DFT results

With GGA-PBEsol, we obtain for monoclinic MnCo6 (C2/m) (remark: doubtful) a calculated energy band gap of 0.00 eV. With r²SCAN+rVV10+SOC, we obtain for tetragonal TiAu4 (I4/m) (+2% biaxial strain in the (001) plane) a calculated energy band gap of 0.00 eV. With HSE, we obtain for a two-dimensional crystal of Sn4Se3Te a calculated energy band gap of 0.97 eV. With r²SCAN, we obtain for monoclinic Si5Te6 (C2/m) a calculated energy band gap of 0.00 eV.